Formula, Space group, System, Method, Remark, E_surf [J/m²]
InRuSc(10-10) slab, "P-62m, hexagonal", film thickness 17.5 Å, r²SCAN, -, 1.44
MoWTi2C4(11-20) slab, "R3m, rhombohedral", film thickness 4.6 Å, HSE06, doubtful: it includes the strain energy of another functional's geometry, 3.30
LiRbSe(100) slab, "P4/nmm, tetragonal", film thickness 20.5 Å, PET-MAD-S 1.6 (machine-learned potential), -, 0.39
FeCo4, P-3m1, "(0001) surface, 20.2 Å film", HSE06, doubtful: it includes the strain energy of another functional's geometry, 1.77
CuTiHf(110) slab, "I4mm, tetragonal", film thickness 10.7 Å, HSE06, doubtful: it includes the strain energy of another functional's geometry, 2.13
LaSO(110) slab, "Cmce, orthorhombic", film thickness 10.7 Å, LDA, doubtful: it includes the strain energy of another functional's geometry, 1.17
In2Ni2Ca(010) slab, "C2/m, monoclinic", film thickness 8.0 Å, r²SCAN, -, 1.10
RuCs4O4(010) slab, "C2/m, monoclinic", film thickness 9.9 Å, HSE06, -, 0.38